Simulation summary

At the GFN1-xTB (tight binding) level, B2NAs (space group #115) (-1% isotropic strain within the (001) plane) shows an E_strained − E_unstrained of 2.726 meV/atom and a mean in-plane stress (negative in compression) of -4.629 GPa.
According to MACE-MPA-0 (machine-learned potential), Ba2N (space group #166) (-1.2% isotropic strain within the (0001) plane) has an E_strained − E_unstrained of 2.142 meV/atom and a mean in-plane stress (negative in compression) of -0.810 GPa.
According to PET-MAD-S 1.6 (machine-learned potential), wurtzite InN (-1.5% isotropic strain within the (0001) plane) has an E_strained − E_unstrained of 5.803 meV/atom and a mean in-plane stress (negative in compression) of -4.067 GPa.
At the MACE-MPA-0+D3(BJ) (machine-learned potential) level, 2H-SnS2 (space group #164) (+0.8% isotropic strain within the (0001) plane) shows an E_strained − E_unstrained of 1.588 meV/atom and a mean in-plane stress (negative in compression) of 1.393 GPa.
At the PET-OMat-S (machine-learned potential) level, fcc Ir (space group Fm-3m) (+2.25% shear strain between [001] and [110]) shows an E_strained − E_unstrained of 5.779 meV/atom and a shear stress τ of 5.677 GPa.
At the EDIP (force field) level, 2H-SiC (space group P63mc) (-2.25% biaxial strain in the (10-10) plane) shows an E_strained − E_unstrained of 16.50 meV/atom and a mean in-plane stress (negative in compression) of -11.63 GPa.
At the PBE+D3(BJ) level, β-cristobalite SiO2 (space group #122) (+2.25% biaxial (001) strain at constant perpendicular cell length) shows an E_strained − E_unstrained of 2.601 meV/atom and a mean in-plane stress (negative in compression) of 1.260 GPa.
According to SevenNet-l3i5 (machine-learned potential), zinc-blende BP (space group #216) (+2.25% shear deformation between [110] and [001]) has an E_strained − E_unstrained of 1.278 meV/atom and a shear stress τ of 1.562 GPa.
According to PBEsol, ZnKAs (space group #194) (+1% [0001] uniaxial strain) has an E_strained − E_unstrained of 0.246 meV/atom and an applied uniaxial stress (σ > 0 for tension) of 0.402 GPa.
According to PBEsol, C (space group Fd-3m) (+1.6% biaxial strain in the (001) plane, other dimensions held) (remark: doubtful) has an E_strained − E_unstrained of 10.28 meV/atom.
At the GFN1-xTB (tight binding) level, wurtzite GaN (space group P63mc) (-2% uniaxial strain along [0001]) shows an E_strained − E_unstrained of 3.011 meV/atom and an applied uniaxial stress (σ > 0 for tension) of -3.726 GPa.
At the PBEsol level, rhombohedral perovskite NbKO3 (-0.5% [0001] uniaxial strain) shows an E_strained − E_unstrained of 0.255 meV/atom and an applied uniaxial stress (σ > 0 for tension) of -1.049 GPa.
According to PET-OMAD-S (machine-learned potential), cubic ReO3 (space group Pm-3m) (-2.25% uniaxial strain along [110]) has an E_strained − E_unstrained of 5.078 meV/atom and an applied uniaxial stress (σ > 0 for tension) of -5.467 GPa.
According to rigid-ion Morse (force field), MgAl2O4 spinel (space group Fd-3m) (-2% uniaxial strain along [001]) has an E_strained − E_unstrained of 1.375 meV/atom and an applied uniaxial stress (σ > 0 for tension) of -2.275 GPa.
According to PBE, antifluorite Mg2Si (-1.5% [001] uniaxial strain) has an E_strained − E_unstrained of 1.667 meV/atom and an applied uniaxial stress (σ > 0 for tension) of -1.663 GPa.
At the PBE level, GeSiC2 (space group P-4m2) (-1% biaxial strain in the (100) plane) shows an E_strained − E_unstrained of 3.569 meV/atom and a mean in-plane stress (negative in compression) of -4.990 GPa.
At the SevenNet-0 (machine-learned potential) level, β-brass (ZnCu) (+2% biaxial (111) strain at constant perpendicular cell length) shows an E_strained − E_unstrained of 7.849 meV/atom and a mean in-plane stress (negative in compression) of 4.630 GPa.
At the PET-OMAD-S (machine-learned potential) level, B2 CuPd (+3% isotropic strain within the (110) plane) shows an E_strained − E_unstrained of 19.00 meV/atom and a mean in-plane stress (negative in compression) of 7.267 GPa.
At the PBEsol level, Al3Pt2 (space group #164) (+3% isotropic strain within the (0001) plane) shows an E_strained − E_unstrained of 26.32 meV/atom and a mean in-plane stress (negative in compression) of 8.521 GPa.
According to optB88-vdW, ordered Ga0.5Al0.5N (space group #123) (uniaxial strain ∥ [001]: -3%, transverse dimensions constant) has an E_strained − E_unstrained of 10.32 meV/atom and an applied uniaxial stress (σ > 0 for tension) of -12.73 GPa.
According to PET-OMAD-S (machine-learned potential), ringwoodite (Mg2SiO4) (+1.6% [001] uniaxial strain) has an E_strained − E_unstrained of 1.857 meV/atom and an applied uniaxial stress (σ > 0 for tension) of 3.874 GPa.
At the EAM (force field) level, B2 AlCo (+1.5% [110] uniaxial strain) shows an E_strained − E_unstrained of 2.104 meV/atom and an applied uniaxial stress (σ > 0 for tension) of 4.169 GPa.
According to GFN1-xTB (tight binding), ordered Si0.5Sn0.5 (space group #186) (+2.25% biaxial (0001) strain at constant perpendicular cell length) has an E_strained − E_unstrained of 11.92 meV/atom and a mean in-plane stress (negative in compression) of 2.948 GPa.
At the PBE+D3 level, zinc-blende AlAs (space group #216) (+0.8% [001] uniaxial strain) shows an E_strained − E_unstrained of 0.334 meV/atom and an applied uniaxial stress (σ > 0 for tension) of 0.584 GPa.